| Formula | Space group | Case | Theory | Remark | Result | expt. |
|---|---|---|---|---|---|---|
| Ba2CrMnO6 | P-3m1 | -1% biaxial strain in the (0001) plane | PET-OMat-S (machine-learned potential) | - | energy difference ΔE with respect to the unstrained lattice 1.785 meV per atom; mean biaxial stress (tension positive) -2.026 GPa | - |
| PbSrZr2O6 | Fm-3m, #225 | - | LDA | - | Poisson's ratio (Voigt–Reuss–Hill average) 0.282; polycrystalline longitudinal sound velocity 6.636 km/s; polycrystalline transverse sound velocity 3.657 km/s; θD from elastic constants 505.0 K | - |
| HFeO2 | C2/c, #15 | - | r2SCAN+rVV10 | - | magnetization M 0.00 μB/atom | - |
| sphalerite-type cadmium(II) selenide | - | - | Stillinger-Weber (force field) | without LO-TO splitting | highest-frequency Γ mode without LO–TO splitting 260 cm-1 | zone-centre TO phonon = 169 cm⁻¹ (zincblende, 300 K) |
| HgBe3S2Se2 | Pmm2, #25 | - | r2SCAN+SOC | doubtful | hole eff. mass (directional harmonic avg.) 0.681 mₑ | - |
| NaSrIn3P4 | P-43m, #215 | (001)-plane biaxial strain: +3%, cell clamped out of plane | r2SCAN | - | energy difference ΔE with respect to the unstrained lattice 16.00 meV per atom; mean biaxial stress (tension positive) 2.904 GPa | - |
| Al3As2Sb | Imm2, #44 | +1.12% [100]/[001] shear strain | PBE | - | me* 0.34 mₑ | - |
| C15 ScFe2 | - | - | SevenNet-l3i5 (machine-learned potential) | - | minimum optical phonon frequency ω_min at the Γ point (imaginary modes negative) 155.4 cm-1 | - |